Computed values

r2SCAN+rVV10 predicts that InSbO4 [I41md] has a net moment of 0.00 μB/atom.